Computed values

When an O atom (bonded to 1 Ga and 3 Zn; 2.44 Å from the defect) at an O vacancy (charge +2; the missing O was bonded to 5 Zn; nearest metals Zn at 2.3 Å, Zn at 2.3 Å, Zn at 2.4 Å, Zn at 2.6 Å and Zn at 2.7 Å) in amorphous Ga-Zn-O with Ga:Zn = 1:5 is calculated with DFT-r2SCAN (remark: such values missed their lab check; a learned potential made the glass; includes a lasting rearrangement of the glass), the ¹⁷O quadrupolar coupling constant C_Q is -3.55 MHz and the quadrupolar asymmetry is 0.52.

We ran r²SCAN+rVV10 on the Nb$_\text{Mg}$ defect in ordered Mg$_{0.5}$Zn$_{0.5}$Se (P$\bar{4}$m2, No. 115) (chemically ordered alloy) (remark: the spin is unsure) and found that its number of unpaired electrons in the +3 charge state is 0.0, its number of unpaired electrons in the +2 charge state is 1, its number of unpaired electrons in the +1 charge state is 2, its number of unpaired electrons in the 0 charge state is 3, its Nb local moment for q = +2 (PAW sphere) is 0.76 μB and its Nb local moment for q = +1 (PAW sphere) is 1.43 μB.

We ran DFT-r2SCAN on interstitial O in amorphous In-Ga-Zn oxide (In:Ga:Zn = 5:1:6) (at a site where it rests at charge 0 as a peroxide ion, with O bonded to In at 2.17 Å, Zn at 2.21 Å, In at 2.55 Å, and O bonded to In at 2.13 Å, In at 2.38 Å, In at 2.41 Å) (remark: a learned potential made the glass; not checked against measurements, and a related check on crystals missed; a single hole may be bound too weakly; one site in one model; a lower form of another sort isn't counted) and found that its defect correlation energy U_eff is -0.54 eV.

When gaseous MnCp(CO)(NCMe) (name: (acetonitrile)(carbonyl)(cyclopentadienyl)manganese) is calculated with PBE0-D3(BJ)//ωB97X-D3(BJ) (remark: not checked against measurements; a ground state's spin is unsure; the ion may have a lower form), the EA_ad (rearranged anion structure) is 1.13 eV.